crystal	symmetry	theory	remark	result
Ca3CoIrO6	R-3c	DFT-r2SCAN	-	maximum local magnetic moment 2.63 μ_B; magnetic polarization J 0.00 T
Ni3Na2O5	C2/m	r2SCAN+U	the magnetic order is undecided	maximum local magnetic moment 1.43 μ_B
FeBi2S4	Pnma	DFT-r2SCAN	-	maximum local magnetic moment 3.37 μ_B; magnetic polarization J 0.00 T; energy of the lowest non-ferromagnetic order relative to the ferromagnetic state -34 meV per magnetic atom
Sc2MnNi3	P63/mmc	DFT-r2SCAN	-	maximum local magnetic moment 3.32 μ_B; magnetic polarization J 0.48 T; spin polarization ratio at the Fermi energy (absolute value) 20 %; energy of the lowest non-ferromagnetic order relative to the ferromagnetic state 88 meV per magnetic atom
SnCo4Mn3	I4/mmm	DFT-r2SCAN	-	maximum local magnetic moment 3.38 μ_B; magnetic polarization J 1.55 T; spin polarization ratio at the Fermi energy (absolute value) 83 %; energy of the lowest non-ferromagnetic order relative to the ferromagnetic state 42 meV per magnetic atom
Mn3Fe4(PO4)6	P-1	r2SCAN+U	-	maximum local magnetic moment 4.27 μ_B; magnetic polarization J 0.00 T; energy of the lowest non-ferromagnetic order relative to the ferromagnetic state -24.2 meV per magnetic atom
NpGdTe4	Imm2	DFT-r2SCAN	the magnetic order is undecided	maximum local magnetic moment 7.03 μ_B; magnetic polarization J 0.65 T; spin polarization ratio at the Fermi energy (absolute value) 71 %; energy of the lowest non-ferromagnetic order relative to the ferromagnetic state 3 meV per magnetic atom
Os3Ta2Y	P4/mmm	DFT-r2SCAN	-	maximum local magnetic moment 0.21 μ_B; magnetic polarization J 0.00 T; spin polarization ratio at the Fermi energy (absolute value) 0.00 %; energy of the lowest non-ferromagnetic order relative to the ferromagnetic state -13 meV per magnetic atom